| Formula | System | Method | Remark | Electronic contribution to the reaction energy [eV] | Free energy change of the reaction at 200 °C, 1 bar of each gas [eV] | Free energy change of the reaction at 300 °C, 1 bar of each gas [eV] | Free energy change of the reaction at 400 °C, 1 bar of each gas [eV] |
|---|---|---|---|---|---|---|---|
| reaction Cu(hfac)(vtms)(g) + 5/2 H2(g) + 4 O2(g) → Cu(s) + vtms(g) + 5 CO2(g) + 6 HF(g) | hfac: hexafluoroacetylacetonate, vtms: vinyltrimethylsilane, SiC5H12 | RPBE//rev-vdW-DF2 | this method missed its lab check, putting depositions too far uphill | -20.24 | -23.34 | -24.04 | -24.73 |